r2SCAN+rVV10 predicts that N2H4 adsorbed on hydroxylated rutile SnO2(110), with 4.7 terminal OH and 4.7 bridging OH per nm² (molecularly adsorbed at 0.78 per nm²) has a deformation energy of the surface of 0.19 eV, a deformation energy of the adsorbate of 0.01 eV, an interaction energy of the deformed adsorbate and surface of -0.89 eV, a nonlocal dispersion term of the adsorption energy of -0.17 eV, a zero-point energy change on adsorption of 0.08 eV and a highest harmonic wavenumber of the adsorbate of 3535 cm-1. scalar-relativistic r2SCAN gives the Sc + Te system (two neutral atoms in free space) (lowest unrestricted SCF solution located) a net number of unpaired spins (0.7 Å apart) of 1, a net number of unpaired spins (0.8 Å apart) of 1, a net number of unpaired spins (0.9 Å apart) of 1, a net number of unpaired spins (1 Å apart) of 1, a net number of unpaired spins (1.1 Å apart) of 3 and a net number of unpaired spins (1.2 Å apart) of 3.